Computed values

(2×1)-reconstructed Si(100) surface with each dimer capped by one OH and one H and all OH on the same side of the row, band of the Si-H stretch of SiH bonded to three Si (one mode per cell) at the reacting site before the step O-H* + HfCl4 → O-HfCl3* + HCl, 1.2 nm² cell; rev-vdW-DF2 (remark: not checked against measurements); infrared band strength per cell for out-of-plane polarisation: 18 km/mol
(2×1)-reconstructed Ge(100) surface with each dimer capped by one OH and one H and all OH on the same side of the row, band of the rock of CH3 bonded to Si (the highest in wavenumber of 3 such; 3 modes per cell) at the reacting site after the step O-H* + SiMe3(NMe2) → O-SiMe3* + HNMe2, 1.3 nm² cell; GGA-PBEsol (remark: not checked against measurements; the product may have lower forms); infrared band strength per cell for out-of-plane polarisation: 18 km/mol
OH-terminated α-cristobalite SiO2(101) with 4.9 single Si-OH groups per nm², band of the Hf-Cl stretch of Cl bonded to Hf (the higher in wavenumber of 2 such; one mode per cell) at the reacting site after the step O-HfCl3* + N2H4 → O-HfCl2(NHNH2)* + HCl (earlier: HfCl4 binds at O-H and loses Cl as HCl), 1.6 nm² cell; rev-vdW-DF2 (remark: not checked against measurements; the product may have lower forms; less sure, as it couples to atoms that were held); infrared band strength per cell for out-of-plane polarisation: 16 km/mol
hydroxylated bixbyite In2O3(111) slab carrying 3.4 bridge-bonded OH per nm², band of the antisymmetric Hf-Cl stretch of Cl bonded to Hf (mixed with the skeletal bend at In bonded to six O; the higher in wavenumber of 2 such; one mode per cell) at the reacting site after the step O-H* + HfCl4 → O-HfCl3* + HCl, 1.8 nm² cell; r2SCAN+rVV10 (remark: not checked against measurements; the product may have lower forms; less sure, as it couples to atoms that were held); infrared band strength per cell for out-of-plane polarisation: 0.0 km/mol
hydroxylated α-Al2O3(0001), with 15.3 bridging OH per nm², band of the rock of CH3 bonded to Si (the 3rd highest in wavenumber of 3 such; one mode per cell) at the reacting site after the step O-H* + SiMe3Cl → O-SiMe3* + HCl, 1.4 nm² cell; GGA-PBEsol (remark: not checked against measurements; the product may have lower forms); infrared band strength per cell for out-of-plane polarisation: 0.2 km/mol
hydroxylated m-ZrO2(-111) with 2.3 terminal OH, 2.3 bridging OH and 2.3 adsorbed H2O per nm², band of the wag of OH2 bonded to Zr (mixed with the rock of OH2 bonded to Zr; 3 modes per cell), 1.3 nm² cell; GGA-PBEsol (remark: not checked against measurements); infrared band strength per cell for out-of-plane polarisation: 170 km/mol
bare monoclinic HfO2(-111), band of the C-H stretch of CH3 bonded to N (the 3rd highest in wavenumber of 3 such; one mode per cell) at the reacting site after the step SiMe3(NMe2) → SiMe3* + NMe2*, 1.3 nm² cell; r2SCAN+rVV10 (remark: not checked against measurements; the product may have lower forms); infrared band strength per cell for out-of-plane polarisation: 9.6 km/mol
β-Si3N4(0001) with 6.0 NH2 and 6.0 NH per nm², band of the N-H stretch of hydrogen-bonded NH bonded to two Si (the higher in wavenumber of 2 such; one mode per cell) at the reacting site after the step N-H* + SiMe3Cl → N-SiMe2Cl* + CH4, 1.5 nm² cell; rev-vdW-DF2 (remark: not checked against measurements; the product may have lower forms); infrared band strength per cell for out-of-plane polarisation: 22 km/mol
AlN(10-10) surface with each top-layer Al capped by one NH2 and each top-layer N by one H, band of the rock of CH3 bonded to N (mixed with the rock of CH3 bonded to C; the 2nd highest in wavenumber of 3 such; 5 modes per cell) at the reacting site after the step N-H* + Hf(NEtMe)4 → N-Hf(NEtMe)3* + HNEtMe, 0.9 nm² cell; r2SCAN+rVV10 (remark: not checked against measurements; noisy force constants; the product may have lower forms); infrared band strength per cell for out-of-plane polarisation: 7.2 km/mol
clean Si0.25Ge0.75(001)-2×1, band of the bend of SiH bonded to two Cl and Si (the higher in wavenumber of 2 such; one mode per cell) at the reacting site after the step SiH2Cl2(g) → SiHCl2* + H* (at the two atoms of one dimer (bare Si and bare Si)), 2.5 nm² cell; GGA-PBEsol (remark: not checked against measurements; the product may have lower forms; rough, from few k-points); infrared intensity per cell, sum of the two in-plane polarizations: 52 km/mol
bare Ru(0001), band of the Ru-C stretch of CH2 bonded to C and three Ru (mixed with the skeletal bend at Ru bonded to C and 9 Ru; one mode per cell) at the reacting site before the step Et* + H* → C2H6 (earlier: C2H6 dissociates at a bond to H), 1.0 nm² cell; GGA-PBEsol (remark: not checked against measurements); infrared band strength per cell for out-of-plane polarisation: 0.1 km/mol
otherwise H-terminated 4H-SiC(11-20), band of the Si-H stretch of SiH bonded to three C (the higher in wavenumber of 2 such; 2 modes per cell) at the reacting site after the step SiH4(g) → SiH3* + H* (at two bonded surface atoms (bare Si and bare C)), 1.1 nm² cell; r2SCAN+rVV10 (remark: not checked against measurements; the product may have lower forms); infrared band strength per cell for out-of-plane polarisation: 15 km/mol
adsorbate-free Cu(111), band of the bend of CH bonded to two C (mixed with the skeletal bend at C bonded to two C and N; the 8th highest in wavenumber of 8 such; one mode per cell) at the reacting site after the step aniline → NHPh* + H* (aniline dissociates at a bond to H), 0.9 nm² cell; rev-vdW-DF2 (remark: not checked against measurements; the product may have lower forms); infrared band strength per cell for out-of-plane polarisation: 33 km/mol